First-principles data

Al(CH3)2Cl_ads → Al(CH3)Cl_ads + CH3_ads on the Al/Ir-terminated (110) face of IrAl (areal density of preadsorbed Ir = 15.6 nm⁻²), 1.02 nm² cell | RPBE//rev-vdW-DF2 (remark: the clean surface's value is doubtful; further bonds break past the saddle) | TS energy shift, covered minus clean surface, gas-referenced -0.25 eV
substitutional Al on Si sites at the (131) twin boundary in C54 TiSi2, 1.37 solute atoms per nm², with a the shortest axis and c the longest | DFT-r2SCAN (remark: not checked against measurements) | energy of segregation from the same kind of site in bulk TiSi2 to the most stable site (negative if bound) -0.21 eV
zinc-blende-type AlN alloyed with Fe at a cation fraction of 4.17%, stress-free, one quasi-random Al46Fe2N48 cell | r2SCAN+rVV10 (remark: not checked against measurements) | energy relative to the wurtzite-type (B4) structure 44.6 meV per formula unit
β-Ga2O3 (C2/m), P on the O site (P_O), on the O site with 4 Ga neighbours at a mean 2.01 Å, and after taking an electron on the O site with 3 Ga neighbours at a mean 1.87 Å, net spin 0 μB at charge +7 and 1 μB at charge +6 | DFT-HSE06 (remark: it has rearranged away from the named sites; the same atoms are lower as another defect; one charge is never the lowest (negative U); an unsure charge correction; one vibration describes it poorly; from an extrapolated curve; such values missed their lab check) | Huang–Rhys factor S for relaxation in charge state +6 from the geometry of charge state +7 78
isolated Ni adatom on Cu(111) under 1.5% biaxial compressive strain | DFT-PBEsol (remark: the same calculation in r2SCAN+rVV10 missed its lab check on metal adatoms; functionals disagree on its spin) | E_ads (vs. isolated atom, negative = bound) -3.617 eV
CHCHC adsorbate on NiAl(100), Al-terminated | rev-vdW-DF2 | shortest C–Al bond length between adsorbate and surface 1.94 Å | d(C–C) in the adsorbate 1.40 Å | adsorbate C–H bond length 1.10 Å
MoN (Pnma), P interstitial migration, at rest P takes a site of N and pushes that atom out | r2SCAN+rVV10 on rescaled r2SCAN geometries (remark: not checked against measurements; the small cell strains the interstitial, raising its energy; the small cell strains the saddle, raising its energy; a lower path may have been missed; reaching this path from the most stable site may cost more) | E_m in the (100) plane (w/o ZPE) 3.29 eV | ZPE-corrected (100) in-plane migration barrier (ZPE from r2SCAN) 3.27 eV
amorphous In-Zn oxide (In:Zn = 2:1), O atom (neighbours Zn at 1.92 Å (which has 5 O), Zn at 1.94 Å (4 O), In at 2.15 Å (4 O); 3.05 Å from the defect) at an O vacancy holding one H (charge +1; as H on metal; the missing O was bonded to 3 In; nearest metals In at 1.7 Å, In at 2.0 Å, In at 3.3 Å, Zn at 3.5 Å and In at 3.6 Å) | HSE06 on r2SCAN geometries (remark: such values missed their lab check; a learned potential made the glass; includes a lasting rearrangement of the glass) | C_Q(¹⁷O) 3.74 MHz | asymmetry parameter of the nuclear quadrupole interaction 0.22
the reaction SiH3N(CH3)2* → N(CH3)2* + SiH3* on Ni-terminated δ-Ni2Si(100) (axes b < a < c) precovered with 2.9 CH2CHCH2 per nm², 1.05 nm² cell | harmonic transition-state theory on optB88-vdW//rev-vdW-DF2 (remark: the same calculation in rev-vdW-DF2 missed its lab check on clean surfaces' barriers; the layer rearranges into a higher form than its reference, and a lower one may exist; it may split as it lands; the barrier may be too high, as the path starts above the reactants' lowest state; may be too fast, as any rise to the separated fragments isn't counted) | log10 of the forward rate constant in s⁻¹ at 200 °C 0.4 | log10 of the forward rate constant in s⁻¹ at 300 °C 2.4 | log10 of the forward rate constant in s⁻¹ at 400 °C 3.8
wurtzite GaN (P63mc), interstitial Ta atom (Ta_i), net spin 1 μB at charge +4 and 0 μB at charge +3, in a metastable form at charge +4 | DFT-HSE06 (remark: the same atoms are lower as another defect; an unsure charge correction; such energies were too low in their lab check) | photon energy of vertical emission on electron capture at charge +4, if radiative 1.73 eV | E_opt (vertical), electron photoionization to the conduction band from charge +3 3.19 eV | vertical photoionisation energy for hole release from charge state +4 1.48 eV
reaction cyclo[CH2CH2CH2CH2CH2]* → cyclo[CH2CH2CH2CH2CH]* + H* on Al-terminated Ni2Al3(10-11) | r2SCAN+rVV10//rev-vdW-DF2 (remark: not checked against measurements) | ΔE of reaction with adsorbates at infinite separation -0.54 eV
V_O near an interface of the La-doped HfO2/SiO2/Si(001) stack, 1.8 Å into the amorphous HfO2 from interface 2, the first interface of SiO2 with HfO2, total charge 0, reaction: among the atoms of the O vacancy + H2, a step that breaks La-H, Hf-H and Hf-H and forms La-H, Hf-H and Hf-H | DFT-r2SCAN (remark: one path at one site in one model; not checked against measurements) | energy of the initial state with respect to the neutral site plus free H2 -1.51 eV | ΔE_FS vs. neutral site + H2(g) -1.51 eV
F(ads) on the Sc-terminated (010) face of ScSi, axes c < a < b, 1.7 F atoms/nm², most stable site | rev-vdW-DF2 | z(F) − z(top atoms of clean surface) 1.61 Å | nearest F–Sc separation 2.14 Å | net charge on fluorine (Bader partitioning) -0.80 e
ordered Hf0.5Zr0.5O2 (Pc), Ta on the Hf site paired with Al on the Zr site (Ta_Hf–Al_Zr), polar orthorhombic phase, Hf and Zr in alternate (001) planes, charge +1, spin 1/2, about C1 symmetry, nucleus: Hf with 7 O at 2.01 to 2.32 Å, 2.32 Å from the atom with the most spin | PBEsol on HSE06 geometries (remark: a lower, rearranged state exists) | net spin within the atom's Voronoi cell -0.006 electrons
amorphous In-Ga-Zn oxide (In:Ga:Zn = 3:2:1), In atom (bonded to 5 O; 2.85 Å from the defect) at interstitial H (charge +1; as a hydroxyl; nearest metals In at 2.5 Å, Zn at 2.5 Å, Zn at 2.8 Å, In at 2.9 Å and In at 3.0 Å) | HSE06 on r2SCAN geometries (remark: such values missed their lab check, which had only other elements; a learned potential made the glass) | C_Q (e²qQ/h) of ¹¹⁵In -345 MHz
RuF5 adsorbed on Al/Ru-terminated RuAl(110) | rev-vdW-DF2 | d_min(Ru_ads-Ru_surf) 2.29 Å | shortest Ru–Al bond length between adsorbate and surface 3.08 Å | shortest F–Al bond length between adsorbate and surface 1.82 Å | longest Ru-F bond length in the adsorbate 2.14 Å